{"compound": "Zn3MgO4", "space_group": "Pmm2", "system": "-3% (001) biaxial strain", "method": "rigid-ion Morse (force field)", "softest optical mode frequency at q = 0 (negative if unstable) [cm-1]": 77.27}
{"compound": "Fe2WB3", "space_group": "C2/m", "method": "LDA", "remark": "doubtful: it includes the strain energy of another functional's geometry", "energy relative to the ordered Amm2 structure [meV per atom]": 15.06}